{"compound": "monoclinic HfO2(-111) ALD starting surface with 2.3 terminal hydroxyls and 2.3 bridging hydroxyls (OH) per nm²", "system": "reaction O-H* + HfI4 → O-HfI3* + HI (first ligand exchange), 1.31 nm² slab cell", "method": "rev-vdW-DF2//r2SCAN+rVV10", "remark": "r2SCAN+rVV10 missed its lab check on barriers; a higher saddle may lie on the way; a lower path may exist", "transition-state energy (relative to the separated reactants) [eV]": -1.35, "reverse barrier (from the adsorbed products) [eV]": 0.52}
{"compound": "O-site Cl in amorphous In-Ga mixed oxide ([In]:[Ga] = 1:1)", "method": "DFT-r2SCAN", "remark": "a learned potential made the glass; not checked against measurements; some of its traps are shallow in r2SCAN, and may ionise in a larger cell", "standard deviation over sites of the transition level (+1/-1) [eV]": 0.33}
{"compound": "O-site Cl in amorphous Ga-Zn mixed oxide ([Ga]:[Zn] = 1:2)", "system": "at the oxygen site with four zinc nearest neighbours at 1.90, 1.92, 1.95 and 2.04 Å prior to defect formation", "method": "DD-PBE0", "remark": "a learned potential made the glass; not checked against measurements; one site in one model; includes a lasting rearrangement of the glass", "transition level below conduction band (+1/-1) [eV]": 0.05}
{"compound": "(010) surface of fluorinated β-Ga2O3, 11.6 F atoms/nm²", "system": "reaction Ga* + 3 F* + 3 HCOOH(g) → Ga vacancy + Ga(HCOO)3(g) + 3 HF(g) at a top Ga atom (originally bonded to 3 F and 2 O), lateral cell area of 1.37 nm²", "method": "RPBE//r2SCAN+rVV10", "remark": "r2SCAN+rVV10 missed its lab check on which materials etch; the surface is metastable, as it has a lower form", "overall reaction energy per atom removed [eV]": 2.11}
{"compound": "reaction CH2C(C)CH* → CH2CC* + CH* on Al-terminated RuAl(100) precovered with 1.9 tmm per nm²", "system": "1.07 nm² cell, tmm: trimethylenemethane", "method": "rev-vdW-DF2", "remark": "this method missed its lab check on clean surfaces' barriers; the barrier may be far too high, as the path may not begin at the reactant's lowest pose", "activation barrier from the adsorbed reactant [eV]": 1.37, "reverse activation barrier from the separately adsorbed products [eV]": 1.12, "energy of the transition state less that on the clean surface, both relative to the gas [eV]": 0.07}
{"compound": "unsupported (101) nanosheet comprising 12 cationic layers of orthorhombic Pca21-Hf0.5Zr0.5O2", "system": "polar axis along c, alternating Hf and Zr planes, 3 H2O adsorbed on each surface and 1 H⁺ transferred from the positive to the negative surface per 37 Å² cell", "method": "PBEsol on r2SCAN+rVV10 geometries", "remark": "not checked against measurements", "surface energy (mean of both faces, relative to the crystal and free H2O at 0 K) [J/m²]": -0.19, "energy relative to the bulk monoclinic (P21/c) phase and free H2O at 0 K [meV per cation]": 19.0, "energy of the crystal that it was cut from relative to the bulk monoclinic (P21/c) phase [meV per cation]": 55.2, "energy change from the bare film (per cell, taking up H2O, negative if favorable) [eV]": -9.808}
{"compound": "Ta(NtBu)(NEt2)3 adsorbed on bare Mo(110)", "system": "non-dissociative adsorption, θ = 0.65 nm⁻²", "method": "r2SCAN+rVV10", "net Bader charge on the adsorbate [e]": -1.10, "work function change on adsorption [eV]": -1.70}
{"compound": "isolated neutral F–Cr atom pair", "system": "lowest electronic state found, interaction energy divided by the bare nuclear Coulomb repulsion", "method": "scalar-relativistic r2SCAN", "remark": "not checked against measurements", "screening function (0.125 Å apart)": 0.426, "screening function (0.15 Å apart)": 0.372, "screening function (0.2 Å apart)": 0.283, "screening function (0.25 Å apart)": 0.220, "screening function (0.3 Å apart)": 0.175, "screening function (0.35 Å apart)": 0.143}
{"compound": "bare Ru(0001) surface", "system": "reaction [C2H5O]* + MoCl5 → Cl* + [C2H5O]MoCl4 at a full inhibitor layer of ethanol (bound by EtOH → C2H5O* + ½ H2; 5.7 per nm²), in-plane cell area 1.57 nm², pressure of the gas 10 Pa", "method": "transition-state theory on r2SCAN+rVV10", "remark": "not checked against measurements; a lower path may exist; from a constrained structure, not a true saddle; the adsorbed precursor is ionized, so this holds only at about one per cell; the products lie above the transition state; the separated products may be too high; the top may be a constrained point on the way into the layer; with estimated vibrations", "log10 of the net rate per site in s⁻¹, ignoring competing reactions (250 °C)": 3.8, "log10 of the net rate per site in s⁻¹, ignoring competing reactions (400 °C)": 4.0, "log10 of the net rate per site in s⁻¹, ignoring competing reactions (550 °C)": 3.8}
{"compound": "gaseous SiHMe3", "system": "name: trimethylsilane", "method": "binary-encounter-Bethe (BEB) theory on Hartree-Fock orbitals with an ωB97M-V threshold", "remark": "not checked against measurements", "total electron-impact ionization cross section at 12 eV [Å²]": 0.307, "total electron-impact ionization cross section at 15 eV [Å²]": 1.42, "total electron-impact ionization cross section at 20 eV [Å²]": 4.50, "total electron-impact ionization cross section at 30 eV [Å²]": 8.79, "total electron-impact ionization cross section at 50 eV [Å²]": 12.1, "total electron-impact ionization cross section at 70 eV [Å²]": 12.6}
{"compound": "oxygen vacancy (V_O) close to the interface between amorphous HfO2 and amorphous Al2O3", "system": "1.9 Å into the amorphous HfO2 from interface 1, total charge +2, reaction: H in the O vacancy + H on a nearby anion → the vacancy + H2", "method": "r2SCAN + transition-state theory with a kT/h prefactor", "remark": "one path at one site in one model; not checked against measurements", "log10 of the zero-point-corrected reverse rate per second (at 125 °C)": -17.1, "log10 of the zero-point-corrected reverse rate per second (at 400 °C)": -4.6}
{"compound": "reaction AlH3I(a) → AlH3(a) + I(a) on Al-terminated γ-TiAl(110)", "method": "optB88-vdW//rev-vdW-DF2", "remark": "this method puts whole depositions too far uphill; a bond is so stretched that an adsorbate may be little more than its pieces", "reaction energy (each species adsorbed separately) [eV]": 0.50}
{"compound": "a-In2O3", "system": "In atom (bonded to 5 O; 3.82 Å from the defect) at interstitial H (charge -1; as H on metal; nearest metals In at 1.8 Å, In at 2.0 Å, In at 2.8 Å, In at 3.2 Å and In at 3.3 Å)", "method": "HSE06 on r2SCAN geometries", "remark": "such values missed their lab check, which had only other elements; a learned potential made the glass; usually not the lowest form at this charge", "quadrupole coupling C_Q of ¹¹⁵In [MHz]": 358}
{"compound": "Mg_Ga with added H near the a-Al2O3/a-InGa3Zn2O8 interface", "system": "2.3 Å into the a-InGa3Zn2O8 from interface 1", "method": "DFT-HSE06", "remark": "one site in one model; not checked against measurements", "binding energy (positive if bound) relative to interstitial H 5.5 Å into the amorphous InGa3Zn2O8 (Fermi level at the VBM of amorphous InGa3Zn2O8) [eV]": -0.56, "binding energy (positive if bound) relative to interstitial H 5.5 Å into the amorphous InGa3Zn2O8 (Fermi level at mid-gap of amorphous InGa3Zn2O8) [eV]": 0.40, "binding energy (positive if bound) relative to interstitial H 5.5 Å into the amorphous InGa3Zn2O8 (Fermi level at the CBM of amorphous InGa3Zn2O8) [eV]": 0.40}
{"compound": "gas-phase reaction MoF → Mo + F", "method": "a collision-limit estimate on CCSD(T)//PBE0-D3(BJ)", "remark": "not checked against measurements", "log10 of an upper bound on the high-pressure rate constant in s⁻¹ (200 °C)": -35.8, "log10 of an upper bound on the high-pressure rate constant in s⁻¹ (300 °C)": -27.0, "log10 of an upper bound on the high-pressure rate constant in s⁻¹ (400 °C)": -20.8}
{"compound": "amorphous Al2O3 surface bearing 7.2 OH groups per nm²", "system": "reaction C3H9OSi* + H* → C3H10OSi at a full inhibitor layer of (diethylamino)trimethylsilane (bound by SiMe3(NEt2) + H* → SiC3H9* + C4H11N; 2.7 per nm²), lateral cell area: 1.11 nm²", "method": "transition-state theory on optB88-vdW//r2SCAN+rVV10", "remark": "r2SCAN+rVV10 missed its lab check on layers' densities and losses; one patch of a glass that a learned potential made; the slab has a lower form", "log10 of the net rate per site in s⁻¹, ignoring competing reactions (150 °C)": 3.3, "log10 of the net rate per site in s⁻¹, ignoring competing reactions (250 °C)": 6.2, "log10 of the net rate per site in s⁻¹, ignoring competing reactions (350 °C)": 8.2, "log10 of the net rate per site in s⁻¹, ignoring competing reactions (450 °C)": 9.6}
{"compound": "dissociative (e,2e) reaction of gas-phase LuH yielding Lu⁺ and atomic H", "method": "CCSD(T)//ωB97X-D3(BJ)", "remark": "not checked against measurements", "thermochemical threshold energy at 0 K [eV]": 8.36}
{"compound": "sinoite (disilicon dinitride oxide)", "system": "nearest-neighbor V_{Si}–V_{N} pair, charge 0, spin 1/2, about C1 symmetry, nucleus: Si with 1 O at 1.63 Å and 3 N at 1.72 to 1.73 Å, 1.72 Å from the atom with the most spin, mean of 2 alike", "method": "DFT-HSE06", "remark": "the isotropic part lacks core polarization", "isotropic ²⁹Si hyperfine coupling a [MHz]": 31.2, "axial ²⁹Si hyperfine coupling b (A∥ = a + 2b) [MHz]": -0.66}
{"compound": "CH3N(CH3)CH2C(CH3)(O)O* dissociation to CH3N(CH2)CH2C(CH3)(O)O* + H* at the (111) surface of copper", "method": "harmonic transition-state theory on rev-vdW-DF2", "remark": "this method missed its lab check on barriers", "log10 of the forward rate constant in s⁻¹ (200 °C)": 5.7, "log10 of the forward rate constant in s⁻¹ (300 °C)": 7.1, "log10 of the forward rate constant in s⁻¹ (400 °C)": 8.1, "log10 of the backward rate constant in s⁻¹ (300 °C, per site at unit coverages)": 10.9}
{"compound": "β-Si3N4 (0001) with surface densities of 6.0 nm⁻² for NH2 and 6.0 nm⁻² for NH", "system": "surface N atom (bonded to 2 Si, and to Al of the adsorbate; 1.4 Å below the adsorbate-free surface's top heavy atom) beside the adsorbed product of the step N-H* + AlEt3 → N-AlEt2* + C2H6, adsorbate coverage of 0.67 per nm²", "method": "PBEsol ΔSCF on r2SCAN+rVV10 geometries", "remark": "its lab check passed, but had no case like this; the product may have lower forms", "core-level N 1s binding energy (from the vacuum level of the adsorbate-free surface, calibrated to one measured line) [eV]": 399.98, "core-level N 1s binding-energy shift (relative to the substrate's own line) [eV]": -0.57}
{"compound": "F occupying the oxygen site in amorphous 5:1:3 In-Ga-Zn oxide", "system": "O site with d(O–Ga) = 1.88 Å and d(O–In) = 2.16, 2.18, 2.23 Å in the defect-free cell, εF at CBM, μ = ½E(F2) and ½E(O2)", "method": "DFT-HSE06", "remark": "a learned potential made the glass; not checked against measurements; one site in one model", "formation energy (charge +1) [eV]": -1.31}
{"compound": "isolated neutral Sn–La atom pair", "system": "most stable electronic state found within the spin-unrestricted approach", "method": "scalar-relativistic Hartree-Fock", "remark": "unlike r2SCAN's", "net number of unpaired spins (0.6 Å apart)": 5, "net number of unpaired spins (0.8 Å apart)": 5, "net number of unpaired spins (2.4 Å apart)": 3, "net number of unpaired spins (2.6 Å apart)": 5}
{"compound": "SiHMe3 adsorbed on amorphous SiO2 with 4.1 Si-CH3 per nm²", "system": "coverage 0.69 per nm², intact", "method": "r2SCAN+rVV10", "remark": "one small patch, and a learned potential made the glass", "net Bader charge on the adsorbate [e]": 0.02, "vacuum level shift on adsorption [eV]": 0.03}
{"compound": "HCHO_ads → HCO_ads + H_ads on aluminum-terminated Al3Ti(110)", "method": "r2SCAN+rVV10//rev-vdW-DF2", "remark": "the same calculation in rev-vdW-DF2 missed its lab check", "activation barrier from the adsorbed reactant [eV]": 0.86, "energy of the transition state relative to the gas-phase reactant [eV]": -0.83}
{"compound": "SiOC(CH3)(CHC(CH3)(O)) surface species on Si-terminated NiSi2(111)", "method": "rev-vdW-DF2", "shortest bond from adsorbate O to surface Si [Å]": 1.70, "shortest bond from adsorbate C to surface Si [Å]": 2.02, "shortest bond from adsorbate Si to surface Si [Å]": 2.38, "shortest bond from adsorbate Si to surface Ni [Å]": 2.47, "longest C-C bond length within the adsorbate [Å]": 1.53, "longest C-O bond length within the adsorbate [Å]": 1.44}
{"compound": "rock salt lanthanum monosulfide", "system": "DFT-r2SCAN optimised crystal structure", "method": "r2SCAN + Boltzmann transport with a constant relaxation time", "remark": "this method missed its lab check on Hall coefficients for a constant mean free path; without dispersion, so weakly bound layers or chains may lie too far apart", "ordinary weak-field Hall coefficient at 295 K (negative if electron-like) [×10⁻¹⁰ m³/C]": -2.83}
{"compound": "gaseous WF5(OEt)", "system": "name: ethoxopentafluorotungsten", "method": "binary-encounter-Bethe (BEB) theory on Hartree-Fock orbitals with an ωB97M-V threshold", "remark": "not checked against measurements; Hartree-Fock's electronic state may differ from DFT's", "electron-impact ionization rate coefficient (Maxwellian electrons, kT = 2 eV) [m³/s]": 4.2e-17, "electron-impact ionization rate coefficient (Maxwellian electrons, kT = 3 eV) [m³/s]": 6e-16, "electron-impact ionization rate coefficient (Maxwellian electrons, kT = 5 eV) [m³/s]": 6.7e-15, "electron-impact ionization rate coefficient (Maxwellian electrons, kT = 10 eV) [m³/s]": 5.5e-14}
{"compound": "bare W(110)", "system": "reaction HfCl4 → HfCl3* + Cl* at a full inhibitor layer of 1-hexyne (bound by BuCCH → C6H9* + ½ H2; 5.4 per nm²), 1.48 nm² cell", "method": "r2SCAN+rVV10", "remark": "not checked against measurements; the inhibitors move aside, over an unknown barrier; the top may be a constrained point on the way into the layer", "transition-state energy (relative to the separated reactants) [eV]": 1.58, "shift of the transition-state energy by the inhibitor (inhibited less uninhibited surface, each at its best site) [eV]": 4.60}
{"compound": "amorphous oxide with a metal composition of In:Ga:Zn = 4:2:3", "system": "O atom (bonded to 1 Ga and 3 Zn; 3.26 Å from the defect) at an O vacancy (charge 0; the missing O was bonded to 1 In, 1 Ga and 2 Zn; nearest metals Ga at 1.7 Å, Zn at 1.9 Å, Zn at 2.0 Å, In at 2.9 Å and Ga at 3.2 Å)", "method": "DFT-r2SCAN", "remark": "not checked against measurements; a learned potential made the glass; with the core hole its sign may differ", "initial-state O 1s binding-energy shift (relative to its element's mean in the defect-free film) [eV]": 0.28, "initial-state O 1s binding-energy shift (relative to the same atom without the defect) [eV]": -0.19}
{"compound": "gaseous [InH2(OiPr)]2", "method": "PBE0-D3(BJ)", "dipole moment [D]": 0.02, "HOMO energy [eV]": -7.36, "calculated HOMO-LUMO gap [eV]": 6.87, "zero-point energy [kJ/mol]": 581.6, "standard entropy at 298 K [J/(mol K)]": 535, "harmonic wavenumber of the strongest infrared band [cm-1]": 1833}
{"compound": "reaction Rh(CH2CHCCH2)(Cp)* → Rh(Cp)* + CH2CHCCH2* on Rh(211)", "method": "harmonic transition-state theory on optB88-vdW//rev-vdW-DF2", "remark": "the same calculation in rev-vdW-DF2 missed its lab check on barriers", "log10 of the forward rate constant in s⁻¹ (200 °C)": 12.4, "log10 of the forward rate constant in s⁻¹ (300 °C)": 12.5, "log10 of the forward rate constant in s⁻¹ (400 °C)": 12.5, "log10 of the backward rate constant in s⁻¹ (300 °C, per site at unit coverages)": 11.0}
{"compound": "substitutional iridium on an nickel site in a-Ni50Ta50", "system": "averaged over sites", "method": "RPBE on r2SCAN geometries", "remark": "not checked against measurements; a learned potential made the glass; only 2 sites gave a value", "substitution energy (against bulk Ir and bulk Ni) [eV]": -0.54}